HfTiVN₃ [P3m1], -1.6% biaxial strain in the (10-10) plane | WC | electronic density of states near the Fermi level (within about 0.2 eV): 0.492 states/eV per atom
RbLaTiO4 [I4mm], -1.6% biaxial strain in the (100) plane | PBE | theoretical bandgap: 2.55 eV
Zr3S4 [Cmmm], -3% biaxial strain in the (100) plane | GFN1-xTB (tight binding) | V/N: 21.3 Å3/atom
In2NAs [R3m] | r2SCAN | electronic density of states near the Fermi level (within about 0.2 eV): 0.174 states/eV per atom | average v_F: 3.701 10⁵ m/s
Co3Fe [P-3m1] | PBE | average v_F: 2.635 10⁵ m/s | spin polarization near the Fermi level: -64.56 % | maximum local spin moment: 2.383 μ_B | free-carrier plasma energy averaged over all directions: 5.598 eV | ab-plane unscreened plasma frequency: 5.615 eV | ω_p ∥ c: 5.564 eV
FeCoW₂O₈ [P2] | PBE | V/N: 11.2 Å3/atom
MgNiFe₄O₈ [R3m], at 6 GPa | rigid-ion Morse (force field) | V/N: 9.8 Å3/atom
Sr₂RuO₂S₂ [Imm2], -1% biaxial strain in the (001) plane | SevenNet-l3i5 (machine-learned potential) | strain energy: 2.037 meV per atom | avg. in-plane stress (+ = tension): -1.891 GPa